Simulation summary

Compound & Space group & Case & Functional & Remark & Result \\
\hline
monoclinic Ga₂O₃ & - & point defect N_{O}, N off-center from the threefold O site adjoining two tetrahedrally coordinated Ga, charge state +1, at 1×10²⁰ defects cm⁻³, excluding scattering by free carriers & PBEsol (partly with r²SCAN force constants) + T-matrix and Boltzmann transport & the same calculation in r2SCAN missed its lab check on dopants that give free carriers; the defect's scattering is probably a little low & mean inverse phonon lifetime at 1.5 THz from defect-induced force-constant changes alone 1.0 ns⁻¹; mean inverse phonon lifetime at 2 THz from defect-induced force-constant changes alone 5.4 ns⁻¹; mean inverse phonon lifetime at 3 THz from defect-induced force-constant changes alone 23 ns⁻¹; mean inverse phonon lifetime at 4 THz from defect-induced force-constant changes alone 68 ns⁻¹; mean inverse phonon lifetime at 6 THz from defect-induced force-constant changes alone 87 ns⁻¹ \\
a free-standing (001) film of 6 cation layers cut from monoclinic (P21/c) Hf0.5Zr0.5O2 & - & Hf and Zr in alternate planes, with 1 × (O replaced by 2 Cl) on each face per 27 Å² cell & r²SCAN+rVV10 & not checked against measurements & average bond length of 4-fold coordinated O at the surface with the lower vacuum level 2.19 Å; ⟨q_Bader⟩ of O bound to 4 cations at the lower-E_vac surface -1.34 e \\
3C-SiC & F-43m & Pb on Si's site, neutral, 1e20 defects/cm³ & PBEsol (partly with r²SCAN force constants) + T-matrix and Boltzmann transport & the same calculation in r2SCAN missed its lab check; from a small supercell, whose images affect the defect strongly & lattice thermal conductivity κL at 200 K 194 W/mK; lattice thermal conductivity κL at 400 K 137 W/mK; lattice thermal conductivity κL at 600 K 104 W/mK \\
wurtzite ZnO & - & vanadium substitutional on Zn & G0W0@r²SCAN + r²SCAN relaxation energies & less sure for a partly filled d or f shell; an unsure finite-size correction; the host's gap may be too narrow; not converged with the cell's size; not checked against measurements & charge-state transition level (+3/+2) referenced to the VBM 1.14 eV \\
amorphous mixed oxide of indium, gallium and zinc in the atomic proportions 1:3:6 & - & O atom (neighbours Ga at 1.82 Å (which has 3 O), Zn at 1.88 Å (3 O), Zn at 1.94 Å (4 O); 3.16 Å from the defect) at an O vacancy holding one H (charge 0; as H on metal; the missing O was bonded to 1 Ga and 3 Zn; nearest metals Ga at 1.8 Å, Zn at 1.9 Å, Zn at 2.4 Å, Zn at 2.7 Å and Ga at 2.9 Å) & LAK on r²SCAN geometries & a learned potential made the glass; it may ionize in a larger cell; this form is never the stable one in HSE06 & Ns↑ − Ns↓ in the atom's PAW sphere 0.009 electrons; spin-up minus spin-down p occupancy of the atom's PAW sphere 0.073 electrons \\
the gas-phase reaction SbCl3(CO) → SbCl3 + CO & - & - & ωB97M(2)//PBE0-D3(BJ) & not checked against measurements; a ligand is only loosely held & bond dissociation energy at 298 K (as an enthalpy) 7.2 kJ/mol \\
surface reaction IrI₂* → IrI* + I* on the Si-terminated IrSi(011) surface (axes b < a < c) & - & - & optB88-vdW//rev-vdW-DF2 & this method puts whole depositions too far uphill & reaction energy E_rxn, non-interacting separate adsorbates 0.07 eV \\
hydroxylated (101) surface of α-cristobalite SiO₂, 4.9 OH nm⁻², all single silanols & - & reaction O-AlMe(OiPr)* → O-AlHMe* + Me2C=O (β-hydride elimination; following O-H* + AlMe2(OiPr) → O-AlMe(OiPr)* + CH4; the grafted Al is bonded to one O and one OH of the surface), periodic surface cell, 1.63 nm² & r²SCAN+rVV10 & - & q_Bader of the reacting Al atom at the TS 2.47 e; q_Bader of the reacting C atom at the TS 0.87 e; q_Bader of the reacting O atom at the TS -1.38 e; q_Bader of the reacting H atom at the TS -0.66 e \\
bare Ru(0001) & - & reaction Hf(NMe2)4 → C8H23HfN4* + H* (by C-H scission; Hf(NMe2)4 = tetrakis(dimethylamido)hafnium) at a full inhibitor layer of N,N-dimethylaniline (bound by PhNMe2 → C8H10N* + ½ H2; 1.9 per nm²), 1.57 nm² cell, gas at 10 Pa & transition-state theory on optB88-vdW//r²SCAN+rVV10 & not checked against measurements; assumes that the H is carried off; the inhibitors move aside, over an unknown barrier; with estimated vibrations & log10 of the site-normalized net reaction rate in s⁻¹ at 150 °C, with competing channels neglected -12.3; log10 of the site-normalized net reaction rate in s⁻¹ at 250 °C, with competing channels neglected -11.2; log10 of the site-normalized net reaction rate in s⁻¹ at 350 °C, with competing channels neglected -10.5 \\
clean (111) surface of copper & - & recoil ejection of Cu from the surface, kick along the outward normal to the Cu atom, which has 9 Cu-Cu bonds to the surface and is outermost, 0.66 nm² cell at 0 K & r²SCAN+rVV10 on r²SCAN geometries & the same calculation in r2SCAN missed its lab check on differences between elements' cohesive energies & rigid dissociation energy for loss of neutral Cu (no atoms relaxed) 4.95 eV \\
CH₃CHOH(ads) → CH₂CHOH(ads) + H(ads) on the Co(0001) surface & - & - & harmonic transition-state theory on RPBE//rev-vdW-DF2 & - & log10 k_fwd (s⁻¹) at 200 °C 8.6; log10 k_fwd (s⁻¹) at 300 °C 9.3; log10 k_fwd (s⁻¹) at 400 °C 9.9; common logarithm of the rate constant of the back reaction in s⁻¹ per site, at 300 °C and unit coverages 7.5 \\
(O₂)_i in amorphous In–Ga–Zn–O (In:Ga:Zn = 3:1:2) & - & site next to a void, relaxing at q = 0 to triplet O₂ with no O–metal bonds, Fermi level at the CBM, referenced to gas-phase O₂ & HISS & a learned potential made the glass; not checked against measurements, and a related check on crystals missed; without dispersion; one site in one model & ΔEf (charge 0) 1.69 eV \\
Ti₅Si₃ & #193 & at stoichiometry & PBEsol + transition-state theory with r²SCAN vibrations & the same calculation in r2SCAN missed its lab check on diffusion in compounds; a lower path may exist & diffusion activation energy Q in the c direction at 300 °C for net transport of entire formula units (not tracer diffusion) 3.95 eV; common logarithm of the c-axis net-transport diffusivity (not the tracer value) of whole formula units in cm²/s at 100 °C -52.4; common logarithm of the c-axis net-transport diffusivity (not the tracer value) of whole formula units in cm²/s at 300 °C -33.7; common logarithm of the c-axis net-transport diffusivity (not the tracer value) of whole formula units in cm²/s at 400 °C -28.6 \\
self-trapped holes (a peroxide at charge +2) in amorphous In-Ga-Zn oxide (In:Ga:Zn = 2:3:1) & - & on atoms within a few Å of an O site at the top of the valence band, originally bonded to Zn at 1.90 Å, Zn at 1.92 Å, In at 2.07 Å & hybrid DFT (HSE06) & a learned potential made the glass; not checked against measurements, and a related check on crystals missed; one site in one model & charge-state transition level (+2/0) under the CBM 1.63 eV; charge-state transition level (+2/0) referenced to the VBM 0.87 eV \\
reaction MoCp(CO)3* → MoCp(CO)2* + CO* on Mo(110) & - & - & harmonic transition-state theory on optB88-vdW//rev-vdW-DF2 & the same calculation in rev-vdW-DF2 missed its lab check on barriers & log10 k_fwd (s⁻¹) at 200 °C 8.5; log10 k_fwd (s⁻¹) at 300 °C 9.4; log10 k_fwd (s⁻¹) at 400 °C 10.0; common logarithm of the rate constant of the back reaction in s⁻¹ per site, at 300 °C and unit coverages 8.5 \\
isolated C⁰–Pb⁰ atom pair & - & lowest state found, E(AB) − E(A) − E(B) & scalar-relativistic r²SCAN & not checked against measurements; lacks spin-orbit coupling, which matters here & interaction energy at a separation of 0.8 Å 158.7 eV; interaction energy at a separation of 0.9 Å 97.45 eV; interaction energy at a separation of 1 Å 60.58 eV; interaction energy at a separation of 1.1 Å 37.53 eV; interaction energy at a separation of 1.2 Å 22.76 eV; interaction energy at a separation of 1.3 Å 13.22 eV \\